Simulation summary

wurtzite Zn0.67Mg0.33O doped with Y (4.17% of cation sites), charge-compensated by cation vacancies (2.08% of cation sites), stress-free, Zn29Mg16Y2O48 SQS supercell, one configuration by r2SCAN+rVV10 => mean Born effective charge of O, ⊥ c -1.98 e, average Born effective charge of O, ∥ c -2.05 e